Task: estimate the r2SCAN meta-GGA result for CaMgRh2C2 (space group Fmmm).
Answer: electronic DOS in a window of about ±0.4 eV centered on the Fermi energy 0.344 states/eV per atom

Task: estimate the HSE06 hybrid DFT result for Pd4Ni (space group Fmmm).
Answer: electronic DOS in a window of about ±0.4 eV centered on the Fermi energy 0.562 states/eV per atom, electron spin polarization in an energy window around E_F -47.45 % and maximum atom-resolved spin moment 1.362 μB

Q: What does DFT (PBEsol) give for CaY2Ag2Au (space group I4mm)?
A: The electronic DOS in a window of about ±0.4 eV centered on the Fermi energy is 0.677 states/eV per atom.

Q: What does MS0 give for Ti2Ga3B (space group Imm2)?
A: The electronic DOS in a window of about ±0.4 eV centered on the Fermi energy is 0.303 states/eV per atom.

Task: estimate the MS-PBEl result for Ba2Au4AlGaGe2 (space group C222).
Answer: electronic DOS in a window of about ±0.4 eV centered on the Fermi energy 0.447 states/eV per atom

Task: estimate the r2SCAN meta-GGA result for V3Mo (space group C2/m).
Answer: electronic DOS in a window of about ±0.4 eV centered on the Fermi energy 1.196 states/eV per atom

Q: What does optB88-vdW give for Hf2CuAg (space group Cmm2)?
A: The electronic DOS in a window of about ±0.4 eV centered on the Fermi energy is 0.521 states/eV per atom.

Q: What does LDA+SOC give for Co2Ni4AlGe5 (space group I4/mmm)?
A: The electronic DOS in a window of about ±0.4 eV centered on the Fermi energy is 0.587 states/eV per atom, the maximum atom-resolved spin moment is 0.315 μB and the max. abs. orbital moment on a single atom is 0.025 μB.

Q: What does DFT (PBEsol) give for Hf4PbGeAs6 (space group I-42m)?
A: The electronic DOS in a window of about ±0.4 eV centered on the Fermi energy is 0.391 states/eV per atom, the modulus of rigidity (Hill average) is 47.95 GPa, the Hill-averaged Young's modulus is 126.3 GPa, the Γ-point frequency of the computational cell's topmost phonon branch is 256.1 1/cm, the E_mix (ref. Hf2GeAs3 and Hf2PbAs3, both P-4m2) is 21.51 meV atom⁻¹ and the Poisson's ratio (Voigt–Reuss–Hill average) is 0.317.

Task: estimate the SCAN result for Rh6AsP3 (space group Fmm2).
Answer: electronic DOS in a window of about ±0.4 eV centered on the Fermi energy 0.518 states/eV per atom

Task: estimate the DFT (PBEsol) result for Sr4Ir4AlGaSi2 (space group I4mm).
Answer: electronic DOS in a window of about ±0.4 eV centered on the Fermi energy 0.481 states/eV per atom, modulus of rigidity (Hill average) 39.43 GPa, Hill-averaged Young's modulus 94.12 GPa, Γ-point frequency of the computational cell's topmost phonon branch 376.9 1/cm, E_mix (ref. Sr2Ir2GaSi and Sr2Ir2AlSi, both P4mm) -0.364 meV atom⁻¹ and Poisson's ratio (Voigt–Reuss–Hill average) 0.194

Q: What does r2SCAN+rVV10 give for TiMo3Se2Te6 (space group P3m1) (-1% uniaxial strain along [1-100])?
A: The electronic DOS in a window of about ±0.4 eV centered on the Fermi energy is 0.246 states/eV per atom, the strain energy is 0.922 meV atom⁻¹ and the axial stress under uniaxial loading (tensile positive) is -1.166 GPa.

Q: What does DFT (PBEsol) give for Fe2Co4NiPtB4 (space group Amm2)?
A: The electronic DOS in a window of about ±0.4 eV centered on the Fermi energy is 0.912 states/eV per atom, the electron spin polarization in an energy window around E_F is -44.54 %, the modulus of rigidity (Hill average) is 96.15 GPa, the Hill-averaged Young's modulus is 257.8 GPa, the Γ-point frequency of the computational cell's topmost phonon branch is 561.8 1/cm and the maximum atom-resolved spin moment is 2.045 μB.

Q: What does r2SCAN meta-GGA give for TaNi2Si2 (space group Fmmm)?
A: The electronic DOS in a window of about ±0.4 eV centered on the Fermi energy is 0.484 states/eV per atom and the Γ-point frequency of the computational cell's topmost phonon branch is 560.8 1/cm.

Q: What does DFT (PBEsol) give for Fe3Ni3Sb2As (space group P-6) (remark: not the ground state)?
A: The electronic DOS in a window of about ±0.4 eV centered on the Fermi energy is 0.867 states/eV per atom, the electron spin polarization in an energy window around E_F is -46.12 %, the modulus of rigidity (Hill average) is 29.44 GPa, the Hill-averaged Young's modulus is 81.42 GPa, the Γ-point frequency of the computational cell's topmost phonon branch is 306.3 1/cm and the maximum atom-resolved spin moment is 2.288 μB.

Q: What does r2SCAN+D3(BJ) give for Nb4S3Se5 (space group P3m1)?
A: The electronic DOS in a window of about ±0.4 eV centered on the Fermi energy is 0.703 states/eV per atom.

Task: estimate the HSE12s result for Cu10InSn (space group C2/m) (-1.6% biaxial strain in the (010) plane).
Answer: electronic DOS in a window of about ±0.4 eV centered on the Fermi energy 0.209 states/eV per atom

Q: What does PBEsol+SOC give for TaWTi2S8 (space group P3m1)?
A: The electronic DOS in a window of about ±0.4 eV centered on the Fermi energy is 0.395 states/eV per atom.

Task: estimate the LAK result for Ru10SiGe (space group C2/m).
Answer: electronic DOS in a window of about ±0.4 eV centered on the Fermi energy 0.996 states/eV per atom

Q: What does HISS give for Mg2NbPb (space group C2/m)?
A: The electronic DOS in a window of about ±0.4 eV centered on the Fermi energy is 0.370 states/eV per atom.

Q: What does r2SCAN meta-GGA give for SnSTe (space group F-43m)?
A: The electronic DOS in a window of about ±0.4 eV centered on the Fermi energy is 0.269 states/eV per atom.

Q: What does DFT (PBEsol) give for CaRhSn (space group P4/nmm)?
A: The electronic DOS in a window of about ±0.4 eV centered on the Fermi energy is 0.636 states/eV per atom and the Γ-point frequency of the computational cell's topmost phonon branch is 211.7 1/cm.

Q: What does HSE06 hybrid DFT give for ZrMoCN (space group P-6)?
A: The electronic DOS in a window of about ±0.4 eV centered on the Fermi energy is 0.363 states/eV per atom.

Q: What does r2SCAN meta-GGA give for WB2 (space group Cmmm)?
A: The electronic DOS in a window of about ±0.4 eV centered on the Fermi energy is 0.427 states/eV per atom and the Γ-point frequency of the computational cell's topmost phonon branch is 872.8 1/cm.

Task: estimate the DFT (PBEsol) result for Nb2CoNi3Si4 (space group C222).
Answer: electronic DOS in a window of about ±0.4 eV centered on the Fermi energy 0.588 states/eV per atom, electron spin polarization in an energy window around E_F -0.13 %, modulus of rigidity (Hill average) 94.32 GPa, Hill-averaged Young's modulus 246.3 GPa, Γ-point frequency of the computational cell's topmost phonon branch 550.3 1/cm and maximum atom-resolved spin moment 0.459 μB

Q: What does rev-vdW-DF2 give for L12 Au3Cu?
A: The electronic DOS in a window of about ±0.4 eV centered on the Fermi energy is 0.287 states/eV per atom.

Task: estimate the DFT (PBEsol) result for fluorite-type SnO2.
Answer: electronic DOS in a window of about ±0.4 eV centered on the Fermi energy 0.270 states/eV per atom

Q: What does rMS-RPBEl give for SrCu2Al9 (space group P6/mmm)?
A: The electronic DOS in a window of about ±0.4 eV centered on the Fermi energy is 0.408 states/eV per atom.

Task: estimate the r2SCAN+SOC result for PtPd2Zn (space group Pmmm) (on the lattice of PtPd2Al).
Answer: electronic DOS in a window of about ±0.4 eV centered on the Fermi energy 0.790 states/eV per atom

Task: estimate the DFT (PBEsol) result for LaNb2Ir2 (space group Fmmm).
Answer: electronic DOS in a window of about ±0.4 eV centered on the Fermi energy 0.694 states/eV per atom and Γ-point frequency of the computational cell's topmost phonon branch 284.0 1/cm

Task: estimate the DFT (PBEsol) result for InBY4Sb6 (space group Cm).
Answer: electronic DOS in a window of about ±0.4 eV centered on the Fermi energy 0.287 states/eV per atom

Q: What does r2SCAN+rVV10+SOC give for HfZr5In3N3 (space group Cm)?
A: The electronic DOS in a window of about ±0.4 eV centered on the Fermi energy is 0.388 states/eV per atom.